Simulation summary

Calculations on BaNiRhP2 (space group I-4m2) with MACE-MPA-0 (machine-learned potential) yield an atomic volume of 19.7 Å³/atom.
With r2SCAN+SOC, we obtain for TiRu3 (space group Pm-3m) an electronic density of states near the Fermi level (within about 0.2 eV) of 1.099 states/eV per atom.